Task: estimate the PBEsol result for HfTi2VO8 [Cm].
Answer: largest spin moment on one atom 0.725 μB

Task: estimate the MACE-MPA-0 (machine-learned potential) result for Cr2Co3Ir3 [Fmmm].
Answer: shear modulus (Hill average) 165.7 GPa, Young's modulus (Hill average) 405.6 GPa, highest zone-centre vibration of the computed cell 252.4 cm⁻¹, Poisson's ratio (Hill average) 0.224, longitudinal speed of sound in a polycrystal 5.750 km/s and transverse speed of sound in a polycrystal 3.429 km/s

Task: estimate the r2SCAN result for neutral Zr on the Al site (Zr_Al) in Zr2AlC [R-3m] (28 atoms per supercell).
Answer: density of states within about 0.4 eV of the Fermi level 0.476 states/eV per atom

Task: estimate the PBEsol result for La on the vanadium site (La_V) in zircon-type ScVO4 (25% La doping).
Answer: net spin moment of the cell 2 μB and largest spin moment on one atom 0.720 μB

Task: estimate the PBEsol result for P on the C site (P_C) in Ti2CO [I41/amd] (1 out of 8).
Answer: density of states within about 0.4 eV of the Fermi level 0.403 states/eV per atom

Q: What does r2SCAN give for CaHf3N4 [P63/mmc]?
A: The density of states within about 0.4 eV of the Fermi level is 0.228 states/eV per atom.

Q: What does PET-OMAD-S (machine-learned potential) give for Ir4CuGa3 [Fmmm]?
A: The volume is 13.4 Å³ per atom.

Q: What does PBEsol give for Nb2TiMoC4 (100) [I-4m2] (11.0 Å slab)?
A: The density of states within about 0.2 eV of the Fermi level is 0.419 states/eV per atom.

Task: estimate the r2SCAN result for Li substituting for Ga in Ga2S2Te [I41md] (1 in 12).
Answer: lattice constant a 7.230 Å, lattice constant c 10.23 Å, mean distance from the doped site to its 4 nearest neighbours 2.493 Å and change in volume per atom 2.614 %

Task: estimate the PBEsol result for Ge on the Al site (Ge_Al) (next to 8 Al and 4 Cu) in CuAl4 [I4/mmm] (25% Ge doping).
Answer: density of states within about 0.4 eV of the Fermi level 0.394 states/eV per atom

Q: What does r²SCAN+D3(BJ) give for a sheet of Pt3TeS2Se3 [Cm] (2 layers)?
A: The cleavage energy is 0.46 J/m².

Q: What does HSE06 give for Ir4NbSn7 [Amm2] (middle pair) (remark: doubtful: it includes the strain energy of another functional's geometry)?
A: The interaction energy of the pair (negative for attraction) is 0.161 eV.

Task: estimate the PBEsol result for Zr4ZnInC2 (11-20) [P-6m2] (6.6 Å slab).
Answer: work function 3.12 eV

Q: What does optB86b-vdW give for Sc2Te3 (11-20) [R-3] (14.1 Å slab)?
A: The electron affinity is 5.00 eV.

Task: estimate the HSE06 result for BaSrPtGe [R3m].
Answer: density of states within about 0.4 eV of the Fermi level 0.594 states/eV per atom

Task: estimate the HSE06 result for CaInVF6 [P312] (remark: doubtful).
Answer: calculated widest gap near the Fermi level 3.207 eV